Compound & Symmetry & Functional & E_form [eV per atom] & experiment \\
\hline
AlB2-type YB2 & - & r2SCAN & -0.63 & - \\
AgI & P63/mmc & r2SCAN+D4 & -0.24 & AgI (phase not stated): formation enthalpy = -61.84 kJ/mol (298 K) \\
Na3Sm2(BO3)3 & Cm & r2SCAN & -2.88 & - \\
RbPtTl & P4/nmm & r2SCAN & -0.16 & - \\
PdCu2H2 & P-3m1 & r2SCAN & 0.06 & - \\
KSbP2S6 & P21 & r2SCAN+rVV10 & -0.58 & - \\
Mn3RuN & Pm-3m & r2SCAN & -0.31 & - \\
LiNb(BO3)2 & R-3 & r2SCAN & -2.64 & - \\
SnWO4 & C2/c & HSE06 & -1.78 & SnWO4 (phase not stated): formation enthalpy = -1163 kJ/mol (298 K) \\
InTe & C2/m & r2SCAN+rVV10 & -0.38 & InTe (I4/mcm): formation enthalpy = -17.2 kcal/mol (298 K) \\
Au3NbTe4 & P63/mmc & r2SCAN & -0.06 & - \\
Rb(AsF3)(BF4) & P-1 & r2SCAN & -2.83 & - \\
RbPt2 & Fd-3m & r2SCAN & -0.12 & - \\
Th2Si(P2O7)3 & P21/m & PBE0 & -2.75 & - \\
ordered Ba0.75Sr0.25B2S4 & P222 & r2SCAN & -1.12 & - \\
Ca5P3H & P63/mcm & HSE06 & -1.17 & - \\
cubic WO3 & - & r2SCAN & -2.27 & formation enthalpy = -843 kJ/mol, or -2.18 eV/atom (ReO3 type) \\
BaZrN2 & R-3m & r2SCAN & -1.34 & - \\
Li2LuCu2Si2 & R-3m & r2SCAN & -0.44 & - \\
ThPt3 & I4/mmm & r2SCAN & -1.06 & - \\
ordered KBr0.5Cl2.5 & P21/m & r2SCAN+rVV10 & -1.27 & - \\
CaHAsO4 & P1 & r2SCAN & -2.01 & - \\
LaBiMgO3(TeO3) & R3 & r2SCAN & -2.11 & - \\
Ba6AuInN2 & P21/m & r2SCAN & -0.62 & - \\